α-cristobalite SiO₂(101) surface with 4.9 single silanol groups per nm², C atom (bonded to 3 C and Mg; one of 2 alike) of intact adsorbed Mg(EtCp)2, coverage 0.61 per nm²; r2SCAN ΔSCF on r2SCAN+rVV10 geometries (remark: not checked against measurements); core-level C 1s binding-energy shift (relative to C bonded to 3 C and Mg in gaseous Mg(EtCp)2): -0.97 eV; initial-state part of the C 1s shift (relative to C bonded to 3 C and Mg in gaseous Mg(EtCp)2): -0.39 eV; final-state (screening) part of the C 1s shift (relative to C bonded to 3 C and Mg in gaseous Mg(EtCp)2): -0.58 eV
V_O defect in the interface region of a-HfO₂ on a-In₂O₃, 0.3 Å into the amorphous In2O3 from interface 2, at a site bonded to 2 Hf + 2 In, Fermi level at the VBM of amorphous In2O3, against O2 molecules; HISS (remark: one site in one model; not checked against measurements); formation energy, charge state 0: 4.71 eV
orthorhombic zirconium oxide [Pca2₁], Se_O defect, on the 4a site with 3 Zr + 1 O neighbours at a mean 2.23 Å; r2SCAN with HSE06 band edges (remark: the host's gap may be too narrow; the carriers probably lie mostly on the host's atoms); (0/2+) level relative to the valence band maximum: 2.04 eV; (0/2+) level's depth below the conduction band minimum: 3.46 eV
silicon, Hᵢ-Ag_Si pair, net spin 1 μB at charge -1 and 0 μB at charge -2; DD-r2SCAN + one-dimensional multiphonon theory with HSE06 coupling (remark: this level is far from its measurements; such values missed their lab check badly, and real capture can be far faster); electron trapping cross-section at 300 K, direct multiphonon mechanism, trap charge -1 before capture: 1.8e-18 cm²